SnAgRhHf (F4̄3m) by HSE -> atomic volume 17.8 Å³ per atom
ZnCoTa₂ (P4/mmm) by rMS-RPBEl -> atomic volume 14.8 Å³ per atom